Calculations on Mo(C6H6)2/a-Si2N2O (surface groups per nm²: 1.7 NH2, 3.4 OH, 3.4 NH) (adsorbed without dissociation, 0.85/nm²) with HSE06-D3//r2SCAN+rVV10 (remark: not checked against measurements; one small patch, and a learned potential made the glass; the surface is metastable, as it has a lower form) yield an adsorption energy (negative if bound) of -0.91 eV.